DFT results

According to DFT (PBEsol), GaAlP2 in Pmc21 (+2.4% uniaxial strain along [001], other dimensions held) has a lowest zone-centre optic mode frequency (negative when imaginary) of 76.90 cm-1, an average ε<sub>∞</sub> of 9.519 and a directionally averaged long-wavelength refractive index of 3.085.
At the r2SCAN meta-GGA level, C40 CrSi2 in P6222 (at 1.5 GPa) shows a lowest zone-centre optic mode frequency (negative when imaginary) of 211.3 cm-1.